{"compound": "In3Al2GaSe6", "system": "sheet", "method": "DFT (PBE)", "remark": "doubtful: the cell and its end members may not have kept one structure", "energy of mixing from InGaSe2 and InAlSe2 as such sheets [meV/atom]": -3.574}